Calculated properties

The point defect Sb_Ta in TaWN2 (Cmc21, no. 36) (1 of 8 replaced) was studied in DFT-PBEsol, where its mean density of states in a window of roughly ±0.4 eV centred on EF equals 0.363 states/eV per atom.
WMo2Al (Fm-3m, no. 225) was studied in DFT (LDA), where its mean density of states in a window of roughly ±0.4 eV centred on EF equals 0.853 states/eV per atom.
Within DFT-r2SCAN, a neutral Ti vacancy in TiTaNb2C3 (R3m) (28-atom cell) is found to have a mean density of states in a window of roughly ±0.4 eV centred on EF of 0.354 states/eV per atom.
Within r2SCAN+D3(BJ)-ATM, the point defect v_Ga[0] (10-fold site) in YGa3Al2 (P-3m1, no. 164) (36-atom supercell) (remark: doubtful) is found to have a mean density of states in a window of roughly ±0.4 eV centred on EF of 0.357 states/eV per atom.
Within DFT-HSE06, a two-dimensional (2D) nanosheet of SnAsTe3 is found to have a mean density of states in a window of roughly ±0.4 eV centred on EF of 0.356 states/eV per atom.
Within DFT-PBEsol, YNbSi (P4/nmm, no. 129) is found to have a mean density of states in a window of roughly ±0.4 eV centred on EF of 0.823 states/eV per atom.
LaCo2SiN (Cmcm, no. 63) was studied in DFT-PBEsol, where its mean density of states in a window of roughly ±0.4 eV centred on EF equals 0.788 states/eV per atom, its electron spin polarization in an energy window around EF equals 5.68 %, its Voigt–Reuss–Hill shear modulus equals 83.28 GPa, its VRH-averaged elastic modulus E equals 214.8 GPa, its highest zone-center phonon frequency of the computed cell equals 731.8 cm-1 and its highest spin magnetic moment among all atomic sites equals 0.339 Bohr magnetons.
Within DFT-r2SCAN, the point defect Cr_Fe (next to 8 Fe) in Fe6Si (R-3m, no. 166) (1 of 24 replaced) (remark: doubtful) is found to have a mean density of states in a window of roughly ±0.4 eV centred on EF of 0.627 states/eV per atom, an electron spin polarization in an energy window around EF of -35.15 %, a net spin magnetization integrated over the cell of 53.62 Bohr magnetons and a highest spin magnetic moment among all atomic sites of 2.710 Bohr magnetons.
Within DFT-r2SCAN, the point defect As_Co in V3Co (Pm-3n, no. 223) (1 of 8 replaced) (remark: doubtful: the average over energy may be far from the value at the Fermi level itself, and can even change the other way) is found to have a mean density of states in a window of roughly ±0.4 eV centred on EF of 0.946 states/eV per atom.
Ag substituting for Rh (site 2 of 3) in La2ScRh4Si3 (C222) (1 in 12) was studied in DFT-HSE06, where its mean density of states in a window of roughly ±0.4 eV centred on EF equals 0.442 states/eV per atom.
The point defect v_Sr[0] in SrPdRhGe2 (P4/nmm, no. 129) (30-atom supercell) was studied in DFT-PBEsol, where its mean density of states in a window of roughly ±0.4 eV centred on EF equals 0.458 states/eV per atom.
The point defect Ru_Ni[0] in Y2RuNiGa4 (Amm2, no. 38) (32-atom supercell) was studied in DFT-HSE06, where its mean density of states in a window of roughly ±0.4 eV centred on EF equals 0.512 states/eV per atom.